Simulation summary

At the rev-vdW-DF2 level, H2O* dissociation to OH* + H* on CH2CHCH2/Rh(111) with 3.0 CH2CHCH2 species/nm² (1.01 nm² cell) shows a O-H distance in the transition state (breaking bond) of 1.56 Å, a magnitude of the transition state's imaginary frequency (rigid slab) of 449 cm-1, a net Bader charge on the adsorbate in the transition state of -0.33 e and a zero-point correction to the forward barrier of -0.15 eV.